Simulation summary

According to PBEsol, the point defect v_In^0 (10-fold site) in Zr2In9 (P-3) (33-atom cell) has a density of states within about 0.4 eV of the Fermi level of 0.413 states/eV per atom.

According to r2SCAN, TiSi2NbC4 (P3m1) has a density of states within about 0.4 eV of the Fermi level of 0.258 states/eV per atom.

At the r2SCAN level, the point defect Zr_Sc in Sc3RhPt3 (R-3) (16.7% Zr) shows a density of states within about 0.4 eV of the Fermi level of 0.481 states/eV per atom.

At the v2-sregTM level, the point defect v_Mg^0 in D019 Mg3Y (24-atom cell) shows a density of states within about 0.4 eV of the Fermi level of 0.797 states/eV per atom.

According to HISS, ScTiNi2 (P4/mmm) has a density of states within about 0.4 eV of the Fermi level of 0.523 states/eV per atom.

According to WC, the point defect O_C in TiNb4C4 (I4/m) (1 in 16) has a density of states within about 0.4 eV of the Fermi level of 0.446 states/eV per atom.

According to PBEsol, the point defect Fe_Co (site 2 of 2) in Co4Pt5Cu (P4/mmm) (25% Fe) has a density of states within about 0.4 eV of the Fermi level of 0.990 states/eV per atom, a spin polarisation near the Fermi level of -44.44 %, a net spin moment of the cell of 10.16 μB and a largest spin moment on one atom of 2.892 μB.

At the HSE06 level, CaMg3 (P6_3/mmc) shows a density of states within about 0.4 eV of the Fermi level of 0.486 states/eV per atom.

According to PBEsol, the point defect v_Fe^0 (site 2 of 2) in Fe3RhSb8 (P2/m) (24-atom cell) has a density of states within about 0.4 eV of the Fermi level of 0.586 states/eV per atom, a spin polarisation near the Fermi level of 0.54 %, a net spin moment of the cell of 1.336 μB and a largest spin moment on one atom of 0.561 μB.

According to WC, LiIrPb2O6 (R3) has a density of states within about 0.4 eV of the Fermi level of 0.371 states/eV per atom.

According to r2SCAN+rVV10, the point defect Mn_Ni^0 (site 2 of 5) in VMnNi14 (P4/mmm) (32-atom cell) (remark: doubtful) has a density of states within about 0.4 eV of the Fermi level of 0.928 states/eV per atom, a spin polarisation near the Fermi level of -51.81 %, a net spin moment of the cell of 24.91 μB and a largest spin moment on one atom of 3.707 μB.

At the HSE06 level, the point defect v_C^0 in Sc2C (R-3m) (36-atom cell) (remark: doubtful: the average over energy may be far from the value at the Fermi level itself, and can even change the other way) shows a density of states within about 0.4 eV of the Fermi level of 0.363 states/eV per atom.

According to mBEEF, ordered In0.5Ga0.5Cu (P4/mmm) has a density of states within about 0.4 eV of the Fermi level of 0.302 states/eV per atom.

At the r2SCAN+SOC level, Sr3Nb4O12 (Im-3) shows a density of states within about 0.4 eV of the Fermi level of 0.176 states/eV per atom.

According to rev-vdW-DF2, the point defect v_Ir^0 in HfIr4Al3 (P4/mmm) (32-atom cell) has a density of states within about 0.4 eV of the Fermi level of 0.300 states/eV per atom.

At the rMS-RPBEl level, the point defect v_Pt^0 (5-fold site) in Ba2Pt3AuGa4 (P-4m2) (30-atom cell) shows a density of states within about 0.4 eV of the Fermi level of 0.517 states/eV per atom.

At the BLYP level, Sc3Au2AlZn3 (Cm) shows a density of states within about 0.4 eV of the Fermi level of 0.630 states/eV per atom.

At the PBEsol level, Sc2Zr3TiNb2C8 (C2/m) shows a density of states within about 0.4 eV of the Fermi level of 0.186 states/eV per atom, a highest zone-centre vibration of the computed cell of 698.1 cm⁻¹ and an energy of mixing from ScZr2NbC4 and ScTi2NbC4 in the Imma structure of 15.01 meV/atom.

At the HSE06 level, Ag12InSn3 (P4/mmm) shows a density of states within about 0.4 eV of the Fermi level of 0.278 states/eV per atom.

According to TASK, ordered PdNiGe0.5Si0.5 (P4mm) has a density of states within about 0.4 eV of the Fermi level of 0.179 states/eV per atom.

At the PBEsol level, Cl substituting for B (site 1 of 2) in Ta3AlB8 (P6/mmm) (12.5% Cl) (remark: doubtful: the average over energy may be far from the value at the Fermi level itself, and can even change the other way) shows a density of states within about 0.4 eV of the Fermi level of 0.273 states/eV per atom.

According to r2SCAN, the point defect v_Ni^0 in HfNi4Si2 (P4_2/mnm) (28-atom cell) has a density of states within about 0.4 eV of the Fermi level of 0.713 states/eV per atom.

At the PBEsol level, the point defect Ga_Zr^0 (site 1 of 2) in ordered Zr3Ga0.5Al0.5 (P-6m2) (48-atom cell) shows a density of states within about 0.4 eV of the Fermi level of 0.875 states/eV per atom.

At the BEEF-vdW level, Ca2MnN3 (P-1) shows a density of states within about 0.4 eV of the Fermi level of 0.410 states/eV per atom, a spin polarisation near the Fermi level of 37.46 % and a largest spin moment on one atom of 0.673 μB.

According to HSE06, the point defect Pd_Fe in FeIr3 (P4/mmm) (1 in 8) has a density of states within about 0.4 eV of the Fermi level of 0.704 states/eV per atom, a spin polarisation near the Fermi level of 0.33 % and a largest spin moment on one atom of 3.665 μB.

At the PBEsol level, Ag substituting for Mg (10-fold site) in SrMg5Zn2 (Immm) (1 in 15) shows a density of states within about 0.4 eV of the Fermi level of 0.478 states/eV per atom.

At the r2SCAN+SOC level, the point defect As_Zr^0 in ordered Hf0.5Zr0.5TiAs (I4mm) (30-atom cell) shows a density of states within about 0.4 eV of the Fermi level of 0.553 states/eV per atom.

According to WC, the point defect Sc_Bi^0 in Ba4ScBi3O12 (Im-3m) (40-atom cell) has a density of states within about 0.4 eV of the Fermi level of 0.081 states/eV per atom.

According to r2SCAN+D3(BJ), the point defect Si_Ge in ZrGe (Pnma) (1 in 16) has a density of states within about 0.4 eV of the Fermi level of 0.290 states/eV per atom.

According to PBEsol, the point defect Li_Nb in Cr3Si-type Nb3Rh (1 in 24) has a density of states within about 0.4 eV of the Fermi level of 0.862 states/eV per atom.

At the optB86b-vdW level, Mg14GaSn (P-6m2) shows a density of states within about 0.4 eV of the Fermi level of 0.418 states/eV per atom.

According to PBEsol, Nb2Mo16C9 (Cm) (far pair) has a density of states within about 0.4 eV of the Fermi level of 0.597 states/eV per atom and an interaction energy of the pair (negative for attraction) of -0.006 eV.